Computed values

## Cr3CoTe4Br4 (P1)
r²SCAN+rVV10 results
remark: doubtful: it includes the strain energy of another functional's geometry
energy of mixing from CoTeBr and CrTeBr in the C2/m structure: 18.94 meV/atom

## CrCoTe2Br2 (P-1)
HISS results
remark: doubtful: it includes the strain energy of another functional's geometry
energy of mixing from CoTeBr and CrTeBr in the C2/m structure: -27.95 meV/atom